First-principles data

According to revPBE, orthorhombic WNbTa4C2N4 (Imm2, #44) (remark: doubtful: it includes the strain energy of another functional's geometry) has a ΔE_mix vs. Amm2 Ta2NbCN2 and Amm2 Ta2WCN2 of -15.98 meV/atom.